Simulation summary

With PET-OMat-S (machine-learned potential), we obtain for Mg3Zn2Cd3Se8 [Pm] a formation energy from the elements of -0.87 eV per atom.

Calculations on Sc4AlN5 [I4/mmm] with DFT-r2SCAN yield a formation energy from the elements of -1.97 eV per atom.

With DFT-PBEsol, we obtain for InWO3 [Pm-3m] (initial space group R-3c) a formation energy from the elements of -1.62 eV per atom.

With DFT (LDA), we obtain for Mo6GaAl [Pm-3] (remark: doubtful: it includes the strain energy of another functional's geometry) a formation energy from the elements of -0.23 eV per atom.

Calculations on MnHgTe2 [R3m] with DFT-PBEsol (remark: not the ground state) yield a formation energy from the elements of -0.01 eV per atom.

With SCAN, we obtain for cubic perovskite ScRh3B a formation energy from the elements of -0.85 eV per atom.

Calculations on ZrMoNi6 [Pmm2] with WC (remark: doubtful: it includes the strain energy of another functional's geometry) yield a formation energy from the elements of -0.29 eV per atom.

With PBE+D3(BJ), we obtain for ZrSSe [P3m1] a formation energy from the elements of -1.52 eV per atom.